Calculated properties

r2SCAN, with faces that PET-OMat relaxed and DFT didn't gives rhombohedral NbVIn$_{2}$C (R3m, No. 160) an E$_{f}$ of a 5 nm particle (ML-relaxed slabs, no DFT relaxation) of -0.209 eV/atom. r2SCAN, with faces that PET-OMat relaxed and DFT didn't gives cubic ThTe (Pm$\bar{3}$m, No. 221) (face: (1 0 0)) an E$_{f}$ of a 5 nm particle (ML-relaxed slabs, no DFT relaxation) of -1.090 eV/atom. r2SCAN, with faces that PET-OMat relaxed and DFT didn't predicts that ZnGeF6 (R-3) has an E$_{f}$ of a 5 nm particle (ML-relaxed slabs, no DFT relaxation) of -2.620 eV/atom. r2SCAN, with faces that PET-OMat relaxed and DFT didn't predicts that trigonal Zr$_{2}$Tl$_{2}$B (P$\bar{3}$m1, No. 164) (face: (0 0 1)) has an E$_{f}$ of a 5 nm particle (ML-relaxed slabs, no DFT relaxation) of -0.221 eV/atom. r2SCAN, with faces that PET-OMat relaxed and DFT didn't gives Cu2Th3BaGe4 (R-3m) an E$_{f}$ of a 5 nm particle (ML-relaxed slabs, no DFT relaxation) of -0.558 eV/atom. r2SCAN, with faces that PET-OMat relaxed and DFT didn't gives rhombohedral TlSbF$_{6}$ (R$\bar{3}$, No. 148) an E$_{f}$ of a 5 nm particle (ML-relaxed slabs, no DFT relaxation) of -2.464 eV/atom. r2SCAN, with faces that PET-OMat relaxed and DFT didn't gives Pb2O(SO4) (C2/m) an E$_{f}$ of a 5 nm particle (ML-relaxed slabs, no DFT relaxation) of -1.493 eV/atom.